When the reaction CH3OH* → CH3O* + H* on Ru(0001) precovered with 1.3 hfac per nm² (1.59 nm² cell, hfac: hexafluoroacetylacetonate) is calculated with rev-vdW-DF2 (remark: this method missed its lab check on clean surfaces' barriers; the barrier may be too high, as the path starts above the reactants' lowest state; the clean surface's cell may differ in width), the transition-state energy relative to that on the clean surface, both referenced to the gas phase is -0.01 eV.
We ran PBEsol on V-doped anatase TiO₂ (4 V on Ti sites and 1 Ti vacancy per 16 formula units) (most stable configuration found, cell and ions fully relaxed, C2 symmetry, ideal anatase axes (a ≤ b), single-domain response at fixed strain, T = 0 K) (remark: the same calculation in r2SCAN+rVV10 missed its lab check; the cell is polar, so this may be a frozen ferroelectric's response) and found that its secant permittivity along b between ±1 MV/cm is 81.6, its field-induced polarization at 1 MV/cm along the b axis, for the stiffer field polarity is 6.15 μC/cm2, its energy-storage density W at E = 1 MV/cm (E ∥ b, stiffer polarity) is 2.79 J/cm³, its induced polarization along b at 1 MV/cm for the field polarity with the larger response is 8.12 μC/cm2 and its volumetric capacitive energy density at 1 MV cm⁻¹ along b, for the field sign giving the larger induced polarization is 2.67 J/cm³.
We ran r2SCAN+rVV10 on the etch step HBr(g) → Br (on 1 Y) + H (on 1 O) (HBr splitting its H-Br bond, starting over Y and O) on bixbyite-structure Y₂O₃(111) fluorinated to 9.3 F per nm² (1.94 nm^2 surface supercell) (remark: the surface has many forms, and lower ones may exist) and found that its zero-point contribution to the reaction energy, referenced to the separated reactants and taken to the product is 0.15 eV.
When an O atom (bonded to 2 In and 2 Ga; 3.32 Å from the defect) at an O vacancy holding one H (charge +1; as H on metal; the missing O was bonded to 1 In and 2 Ga; nearest metals Ga at 1.6 Å, In at 2.1 Å, Ga at 2.1 Å, In at 3.5 Å and Ga at 3.7 Å) in amorphous In-Ga oxide (In:Ga = 1:1) is calculated with r²SCAN (remark: not checked against measurements; a learned potential made the glass; without the cell's charged background, about 0.2 eV higher per unit of positive charge; with the core hole its sign may differ), the initial-state chemical shift of the O 1s binding energy from its mean in the defect-free film is 0.47 eV and the initial-state chemical shift of the O 1s XPS binding energy from the same atom's defect-free value is -0.11 eV.
When the surface reaction SiH₄* → SiH₃* + H* on NiSi (111), Ni/Si-terminated, carrying 1.9 Cp per nm² beforehand (cell cross-section 1.54 nm^2) is calculated with harmonic transition-state theory on optB88-vdW//rev-vdW-DF2 (remark: the same calculation in rev-vdW-DF2 missed its lab check on clean surfaces' barriers; the surface itself rearranges; any barrier to entering the layer is left out), the log10 of the probability of reaction per impinging gas molecule at 300 °C, provided the layer does not block it is -1.3.
We ran r²SCAN on diffusion of interstitial Ar in iridium silicide (IrSi) [Pnma, #62] (kick-out path (Ar onto the Si site, Si ejected), highest saddle in the [010] direction, Ar bonded to 3 Ir and 4 Si, with off-lattice host Si) and found that its Ar Bader charge is -0.11 e and its volume of the Ar atom's Bader basin is 14.6 Å³.
We ran HSE06 on interstitial Cu in BiSbTe₃ [P2/m, #10] (ordered alloy, chemical potentials referenced to the elemental phases) (remark: an unsure finite-size correction; a lower state may be missing; not checked against measurements) and found that its formation energy ΔE_f with the Fermi level at the center of the bandgap is 0.26 eV, its lowest-formation-energy charge state at midgap is 1 e and its formation energy in the +1 charge state with the Fermi level at the valence band maximum is -0.06 eV.
When a substitutional Ca impurity at the Si site in beta-Si₃N₄ (net charge -2 e) is calculated with HSE06 (partly with r2SCAN force constants) + T-matrix (remark: not checked against measurements; the defect's scattering is probably a little low; a charged defect's resonance can depend on the cell's size; this method makes the pure crystal's conductivity far too high), the lowest phonon scattering resonance frequency (sharp or broad) from phase-shift analysis is 3.2 THz.
When rs-Al₀.₇₅Sc₀.₂₅N with 8.33 cation% Mg and 8.33 cation% Si (zero external stress, random alloy modelled by one Al₂₈Sc₁₂Si₄Mg₄N₄₈ SQS) is calculated with PBEsol (remark: the same calculation in HSE06 missed its lab check), the calculated bandgap (counting any defect levels) is 1.64 eV.
We ran TASK on r2SCAN geometries on Sn-doped GaN (P63mc, 1.39% of N sites substituted, 6.1×10²⁰ cm⁻³) (non-SOC calculation, ordered array of neutral impurities, host at its undoped r2SCAN lattice constants) (remark: not checked against measurements) and found that its supercell magnetic moment per dopant atom is 1 μ_B, its magnetisation projected onto the Sn atom is 0.29 μ_B and its magnetic moment on the nearest neighbors of Sn is 0.17 μ_B.
We ran r2SCAN+rVV10 on the reaction Pd* + 2 Cl* + 2 Hacac(g) → Pd vacancy + Pd(acac)2(g) + 2 HCl(g) at a top Pd atom (originally bonded to 4 Cl) on (110) facet of α-PdCl₂ (1.55 nm^2 surface supercell) (remark: this method missed its lab check on which materials etch) and found that its overall reaction energy, normalized per atom removed is 3.82 eV.
When the aqueous cleavage of the Si-O bond of Si(OH)3-OH by OH⁻ (2 further explicit waters, etchant at 1 mol/L, associative path) is calculated with DLPNO-CCSD(T)/CBS//B3LYP-D4 plus ωB97M-V/SMD solvation (remark: this method missed its lab check), the ΔG of the reactant complex vs. separated reactants (25 °C) is -18.0 kJ mol⁻¹, the Gibbs energy of activation Δ‡G for TS1 measured from the isolated reactants (formation of the Si-O bond, 25 °C) is 28.6 kJ mol⁻¹, the ΔG of the adduct intermediate with respect to the separate reactants at 25 °C is -0.2 kJ mol⁻¹, the ΔG of TS2 vs. separated reactants (Si–O cleavage, 25 °C) is 30.2 kJ mol⁻¹ and the Gibbs energy ΔG of the post-reactive complex relative to the reactants at infinite separation (25 °C) is -23.4 kJ mol⁻¹.